Simulation summary

Cu (copper) in Fm3̄m by rVV10 → bulk elastic modulus 137 GPa; vs observed: bulk modulus = 140 GPa (fcc)
ordered InP₀.₅As₀.₅ in F4̄3m by GFN1-xTB (tight binding) → bulk elastic modulus 60 GPa